DFT results

## a-SiC:H with 42 at.% H (modeled as Si40C44H60), one N2 molecule, at the bottleneck in one periodic cell, closest contact 2.11 Å between N of the gas and H of the glass, opening centred 1.39 Å from the nearest atom of the undisturbed structure
rev-vdW-DF2 on r2SCAN+rVV10 geometries results
remark: not checked against measurements; the glass is a bond-switching model
energy barrier for permeation from the gas phase to the highest saddle point on the most favourable path through the glass: 1.19 eV
percolation barrier for diffusion through the glass, measured from the deepest site: 1.34 eV

## reaction Co(tmeda)Cl2* + Al* → Co(tmeda)Cl* + AlCl* on Al/Co-terminated CoAl(110), tmeda: tetramethylethylenediamine
harmonic transition-state theory on rev-vdW-DF2 results
remark: this method missed its lab check on barriers; the path may rise further; only an estimate, as no saddle converged; further bonds break past the saddle
log10 of the forward rate constant in s⁻¹ at 200 °C, per site at unit coverages: 4.2
log10 of the forward rate constant in s⁻¹ at 300 °C, per site at unit coverages: 5.5
log10 of the forward rate constant in s⁻¹ at 400 °C, per site at unit coverages: 6.5
log10 of the backward rate constant in site⁻¹ s⁻¹ at 300 °C and unit coverages: -7.5

## Σ33 (225)[1-10] symmetric tilt grain boundary in rock-salt TiN
PBEsol results
remark: not checked against measurements
work of separation of the interface: 2.88 J m-2

## W_Mo defect 1.5 Å beneath the Si-terminated (110) surface of Mo3Si
BEEF-vdW on rescaled rev-vdW-DF2 geometries results
remark: the same calculation in rev-vdW-DF2 missed its lab check on pure metals
W_Mo defect formation energy with chemical potentials from solid W and solid Mo: 0.33 eV
energy change on moving the impurity to this site from an equivalent site 4.1 Å below the surface: -0.03 eV

## In-Ga-Zn oxide (amorphous, 4:1:1 metal atomic ratio), Zn atom (bonded to 4 O; 2.42 Å from the defect) at interstitial H (charge -1; as a hydroxyl; nearest metals In at 2.3 Å, Zn at 2.4 Å, In at 2.5 Å, Zn at 2.5 Å and In at 2.7 Å)
r2SCAN results
remark: not checked against measurements; a learned potential made the glass; it may ionize in a larger cell; metals trap two of the electrons, and in HSE06 such forms are almost never as stable as charge +1; without the cell's charged background, about 0.2 eV higher per unit of positive charge; with the core hole its sign may differ
initial-state contribution to the Zn 1s binding energy shift from the average over Zn atoms in the defect-free film: -0.12 eV
ΔEB(Zn 1s, initial state) with respect to the same site in the defect-free cell: 0.27 eV

## polar o-Hf0.5Zr0.5O2 with 12.5% of the cations replaced by Y and 3.12% of the O sites left vacant as compensation, (111)-oriented film, ε = +2% (biaxial), one Hf14Zr14Y4O62 special quasirandom structure, monodomain, x1 along the long cell axis, x3 along P referenced to fluorite
r2SCAN results
remark: not checked against measurements; the polar phase is strongly distorted
d33,eff of a clamped film along the film normal: 6.08 pm/V

## a-SiO2 with an OH site density of 4.1 sites/nm², reaction [C2H3O2]* + Hf(NEtMe)4 → NEtMe* + [C2H3O2]Hf(NEtMe)3 (Hf(NEtMe)4 = tetrakis(ethylmethylamido)hafnium) at a full inhibitor layer of acetic acid (bound by AcOH + OH* → C2H3O2* + H2O; 3.4 per nm²), surface cell area 1.45 nm², p = 10 Pa
transition-state theory on rev-vdW-DF2//r2SCAN+rVV10 results
remark: not checked against measurements; an unconfirmed saddle; one patch of a glass that a learned potential made; the slab has a lower form; with estimated vibrations
log10 of the net rate per site in s⁻¹ at 150 °C, ignoring competing reactions: -8.7
log10 of the net rate per site in s⁻¹ at 250 °C, ignoring competing reactions: -8.5
log10 of the net rate per site in s⁻¹ at 350 °C, ignoring competing reactions: -8.4

## tetragonal (P42/nmc) Hf0.5Zr0.5O2 doped with Ge on 3.12% of the cation sites, plus uncompensated vacancies on 1.56% of the O sites, fully relaxed, single Zr16Hf15GeO63 SQS
HSE06 results
remark: not checked against measurements; the tetragonal cell is distorted, and is tetragonal only on average
computed band-gap energy (counting any defect levels): 4.0 eV

## aqueous cleavage of the Ge-O bond of Ge(GeH3)3-OGeH3 (a cluster model of germanium's native oxide) by OH⁻, microsolvated by 3 extra waters, 1 mol/L etchant, associative route
ωB97M-V/C-PCM//B3LYP-D4 results
remark: this method missed its lab check
G_rel of the reactant complex (RC) at 25 °C, with the infinitely separated reactants set to zero: 37.5 kJ mol⁻¹
Gibbs free energy difference ΔG at 25 °C of transition state 1 (Ge-O formation accompanied by H transfer) with respect to the sum of the isolated reactants: 28.7 kJ mol⁻¹
free energy of the adduct intermediate relative to the isolated reactants at 25 °C: 27.9 kJ mol⁻¹
Gibbs energy ΔG of the post-reactive complex relative to the reactants at infinite separation (25 °C): 12.5 kJ mol⁻¹

## the gas-phase reaction Y(NEtMe)3 → YH(NEtMe)2 + MeN=CHMe
ωB97M(2)//PBE0-D3(BJ) results
remark: not checked against measurements; the saddle lies below the separated products
single-step barrier height in enthalpy at 298 K: 86.8 kJ mol⁻¹

## amorphous In-Ga-O with In:Ga = 3:1, O atom (bonded to 2 In and 1 Ga; 3.82 Å from the defect) at an O vacancy holding one H (charge +1; as H on metal; the missing O was bonded to 4 In; nearest metals In at 2.0 Å, In at 2.4 Å, In at 2.5 Å, In at 2.6 Å and In at 3.2 Å)
HSE06 on r2SCAN geometries results
remark: such values missed their lab check; a learned potential made the glass
oxygen-17 quadrupolar coupling C_Q: 3.41 MHz

## NH2/NH3-terminated AlN(0001), with NH2 on 3/4 and NH3 on 1/4 of the topmost Al atoms, reaction N-H* + MoO2(acac)2 → N-MoO2(acac)* + Hacac (MoO2(acac)2 = bis(acetylacetonato)dioxomolybdenum), surface cell area 1.00 nm², p = 10 Pa
transition-state theory on rev-vdW-DF2//r2SCAN+rVV10 results
remark: this method missed its lab check on sticking probabilities; a higher saddle may lie on the way; an unconfirmed saddle; an upper limit; from a constrained structure, not a true saddle; the polar slab has an unscreened field
log10 of the reactive sticking probability at 250 °C: -17.5